DFT results

According to LAK on r2SCAN geometries, an In atom (bonded to 5 O; 3.61 Å from the defect) at an O vacancy holding one H (charge -1; as H on metal; the missing O was bonded to 3 Ga; nearest metals Ga at 2.0 Å, Ga at 2.2 Å, Ga at 2.2 Å, Ga at 3.4 Å and In at 3.5 Å) in non-crystalline In-Ga oxide of metal composition In:Ga = 1:5 (remark: such values missed their lab check, which had only other elements; a learned potential made the glass; it may ionize in a larger cell; metals trap two of the electrons, and in HSE06 such forms are almost never as stable as charge +1) has a quadrupole coupling C_Q of ¹¹⁵In of -287 MHz.
At the r2SCAN+rVV10 level, the reaction Si-F + H2S → Si-SH + HF of one molecule with one Si-F bond in Si36F8O68 model of FSG (SiOF) containing 7 atom % F (at one 1.58 Å bond picked for a low transition state and for a low product, with the attacked Si bonded to 1 F and 3 O, and the leaving F to 1 Si, at the transition state) (remark: the glass is a bond-switching model) shows an imaginary wavenumber with the rest of the glass held still of 671 cm-1, a distance from the attacked Si to the leaving F of 1.95 Å, a distance from the attacked Si to the molecule's S of 2.29 Å, a distance from the molecule's S to the transferred H of 1.52 Å and a distance from the leaving F to the transferred H of 1.29 Å.
According to HSE06-D3(BJ)//r2SCAN+rVV10, the etch step *In + *OH + HCl(g) + H2O(g) → *In-Cl + H2O(g) + H2O(g) (HCl turning OH into H2O, with H2O as the proton's relay) on hydroxylated In2O3(111) (bixbyite) carrying 3.4 bridging OH groups per nm² (1.78 nm² cell) (remark: not checked against measurements) has a co-adsorption energy of both molecules before reaction (negative if bound) of -1.09 eV, a reaction energy (from the separated reactants to the separated products) of -1.16 eV and a reaction energy (from the separated reactants to the adsorbed products, before desorption) of -2.65 eV.
At the r²SCAN level, an O vacancy with 2 N in place of 2 O beside it near the interface of orthorhombic Hf0.5Zr0.5O2(100) on amorphous SiO2 (0.3 Å into the orthorhombic Hf0.5Zr0.5O2 from interface 1) (remark: one site in one model; the defect moves or rebonds away from this site; includes a wider rearrangement of the stack; not checked against measurements) shows a passivation reaction energy (negative if exothermic) exchanging atoms with N2 molecules and O2 molecules (Fermi level at mid-gap of orthorhombic Hf0.5Zr0.5O2) of 5.51 eV.
At the r2SCAN+rVV10 level, a substitutional Ti impurity at the Al site (Ti_Al) in ordered AlSb0.5As0.5 (P-4m2) (an ordered alloy) shows a distance from the Ti atom to its nearest neighbour, As (charge +1) of 2.50 Å, a displacement of the Ti atom from the lattice site (charge +1) of 0.13 Å, a distance from the Ti atom to its nearest neighbour, As (charge 0) of 2.53 Å, a displacement of the Ti atom from the lattice site (charge 0) of 0.23 Å, a distance from the Ti atom to its nearest neighbour, As (charge -1) of 2.57 Å and a displacement of the Ti atom from the lattice site (charge -1) of 0.14 Å.
At the DD-PBE0 on HSE06 geometries level, the Zn-C pair (Zn_Al–C_Al) in alpha-Al2O3 (R-3c) (charge +1, spin 1/2, about C1 symmetry, nucleus: Al with 6 O at 1.86 to 1.96 Å, 1.91 Å from the atom with the most spin) shows a quadrupole coupling eQVzz/h of ²⁷Al of 1.85 MHz and a net spin on the atom (in its Voronoi cell) of -0.006 electrons.
At the r²SCAN level, the H-Ti pair (H_i–Ti_Hf) in ordered Hf0.5Zr0.5O2 (Pc) (polar orthorhombic phase, Hf and Zr in alternate (001) planes, charge -3, C1 symmetry, local vibrational mode: the 3rd highest of 3) shows a share of the mode's kinetic energy (on the defect's H) of 0.90, a share of the mode's kinetic energy (on an O 2.18 Å from the defect's H) of 0.04 and a share of the mode's kinetic energy (on an O 2.30 Å from the defect's H) of 0.02.
At the PBEsol on r2SCAN geometries level, an extra Zn atom in amorphous W39Si23N38 (relaxed from the largest voids, mean over sites) (remark: the same calculation in r2SCAN missed its lab check; a learned potential made the glass; an estimate, as the glass settled further at some sites; the glass settled further at some sites; single hops understate the barrier to diffusion) shows a solution energy at the easiest hop's saddle (against bulk Zn) of 1.43 eV.